Computed values

[TPSS] Rh3PdTi4La2 (Amm2) (remark: doubtful: it includes the strain energy of another functional's geometry): ΔE_mix vs. I4/mmm LaTi2Rh2 and I4/mmm LaTi2Pd2 = -9.488 meV per atom